tetragonal Mn5In2Al in I4/mmm, no. 139 was studied in r2SCAN (remark: doubtful: it relaxed to a cell whose proportions differ from the given one's by over 8%), where its volume equals 16.6 Å³/atom.
monoclinic ordered LiSr0.5Ca0.5MgSiN3 in C2, no. 5 was studied in LDA (remark: doubtful: it includes the strain energy of another functional's geometry), where its formation energy equals -1.47 eV/atom.
Within HSE06, rhombohedral BaMgSeSO8 in R3, no. 146 (pressure: 5 GPa) is found to have a change in volume of -8.072 %.
Within HSE12s, trigonal WMo5N3 in P3m1, no. 156 is found to have a density of states within about 0.2 eV of the Fermi level of 0.418 states/eV per atom.
Within SCAN, β-Sn in I41/amd is found to have a density of states within about 0.2 eV of the Fermi level of 0.456 states/eV per atom and a mean Fermi velocity of 13.16 10⁵ m/s.
Within PBEsol, tetragonal Np in P4/nmm, no. 129 (+3.6% equibiaxial strain in (001), other strain components zero) is found to have a lowest optical phonon at the zone centre (negative if imaginary) of 59.65 cm⁻¹.
Within HSE06, 21H-SiC in P3m1, no. 156 ((0001) plane strained biaxially by -2%) is found to have a lattice constant a of 3.012 Å, a lattice constant c of 52.99 Å, a density of 3.358 g/cm³, a mean distance to the nearest neighbour of 1.854 Å, a shortest distance from C to its first shell of neighbours of 1.853 Å and a longest distance from C to its first shell of neighbours of 1.884 Å. Experiment gives unstrained SiC (4H, P63mc) a density of 3.208 g/cm³ (288 K). Experiment gives unstrained SiC (α, 19-layer, P3m1) a = 3.073, c = 47.75 Å.
Within MACE-MPA-0 (machine-learned potential), tetragonal ScNbCoZn in P4mm, no. 99 (remark: without LO-TO splitting) is found to have a highest zone-center phonon of 184 cm-1.
orthorhombic CTe2 in Pbcn, no. 60 (pressure: 1.5 GPa) was studied in r2SCAN+D3(BJ) (remark: without LO-TO splitting), where its highest zone-center phonon equals 1125 cm-1.
monoclinic C2H6Hg in P21/c, no. 14 was studied in r2SCAN+D3(BJ)-ATM+SOC (remark: doubtful), where its hole mass (harmonic mean over directions) equals 2.311 m_e.
Within r2SCAN, trigonal CdSnS in P3m1, no. 156 is found to have a volume of 23.9 Å³/atom.
Within OFR2, orthorhombic ZrRhP in Pnma, no. 62 (remark: doubtful: it includes the strain energy of another functional's geometry) is found to have a formation energy of -1.32 eV/atom.
cubic TiMnFe4 in F-43m, no. 216 was studied in PBEsol, where its calculated band gap equals 0.00 eV.
Within GFN1-xTB (tight binding), rhombohedral NbSi4C5 in R3m, no. 160 is found to have a volume of 11.8 Å³/atom.
Within HSE06, tetragonal CaTiO3 in I4/mcm (remark: without LO-TO splitting) is found to have a highest zone-center phonon of 863 cm-1.
trigonal AgCu8 in P-31m, no. 162 (uniaxial strain ∥ [1-100]: +1%) was studied in WC, where its calculated band gap equals 0.00 eV.